DFT results

* Al₂O₃ (space group R3m), biaxially strained by +3% in the (0001) plane, cell otherwise fixed: N12-SX calculated band gap 5.91 eV; vs experimental value: unstrained Al2O3 (α (sapphire), R-3c): band gap 8.8 eV
* TiSi₃C₄ (space group Amm2): GLLB-SC calculated band gap 2.60 eV
* PdCu₃N (space group Pm3̄m): OFR2 calculated band gap 0.00 eV
* NaLaIn₂Br₆ (space group R3): evGW@r2SCAN calculated band gap 6.27 eV
* Zn3Se2Te (space group P3m1): DFT (r2SCAN) calculated band gap 1.04 eV
* Sc₆As₂PSb₃ (space group C2/m): hybrid DFT (HSE06) calculated band gap 0.00 eV
* In₂P₂S₂Te₅Se (space group P1): r2SCAN+D3(BJ) calculated band gap 0.97 eV
* CdSc4C2S (space group P-6m2): hybrid DFT (HSE06) calculated band gap 0.00 eV
* ZrIrAl (space group P6₃/mmc): WC calculated band gap 0.00 eV
* In₂SbPS₆ (space group Pmn2₁): hybrid DFT (HSE06) calculated band gap 1.75 eV
* ScInN₂ (space group R3m), +1.5% [0001] uniaxial strain: evGW@r2SCAN calculated band gap 2.26 eV
* CaY2SnO6 (space group R3), +1.5% biaxial strain in the (10-10) plane: DFT-LDA calculated band gap 3.30 eV
* WSiC₂ (space group P6₃mc): hybrid DFT (HSE06) calculated band gap 0.00 eV
* TaTiMn (space group Imma): r2SCAN+rVV10 calculated band gap 0.00 eV
* LiGaC (space group F4̄3m): mTASK calculated band gap 1.61 eV
* ErAuCu₄ (space group F4̄3m): DFT (r2SCAN) calculated band gap 0.00 eV
* CaZnPtGe2 (space group I-4m2): DFT (r2SCAN) calculated band gap 0.00 eV
* La₃YO₆ (space group P3m1): LAK calculated band gap 4.43 eV
* HfSTe (space group R-3m): HSE06+D3(BJ) (remark: doubtful: the gap is so narrow that the bands may be crossed or inverted) calculated band gap 0.09 eV
* Pd₅Ag₃ (space group Cmmm), -0.8% [010] uniaxial strain: HISS calculated band gap 0.00 eV
* Hf₂VIrO₈ (space group Cmm2): DFT-LDA (remark: doubtful: the gap is so narrow that the bands may be crossed or inverted) calculated band gap 0.05 eV
* MgCuAs (space group P4/nmm): DFT-LDA calculated band gap 0.00 eV
* RbIn₂ClBr₂ (space group I4/mmm): hybrid DFT (HSE06) calculated band gap 2.52 eV
* SrMgCo₂Si₂ (space group P3̄m1): r2SCAN+rVV10 calculated band gap 0.00 eV
* La₂O₂Se (space group I4/mmm): DD-RSH-CAM calculated band gap 3.85 eV
* KTl₂TaO₄ (space group Cm), -1.5% (001) biaxial strain: AK13 calculated band gap 4.38 eV
* Sr2TaNbO7 (space group Cm), -4.5% biaxial strain in the (001) plane: OFR2 calculated band gap 4.28 eV
* Ge₃Sn₂C₃ (space group Fmm2): HSE12+SOC calculated band gap 0.68 eV
* AgTe₂ (space group C2/c): hybrid DFT (HSE06) calculated band gap 0.00 eV
* SrNiCuZn (space group R3m): PBEsol+DMFT calculated band gap 0.00 eV
* Mg₂CuGaSe₄ (space group I4̄2m): hybrid DFT (HSE06) calculated band gap 2.23 eV
* LiRhSe₂ (space group P3̄m1): hybrid DFT (HSE06) calculated band gap 1.34 eV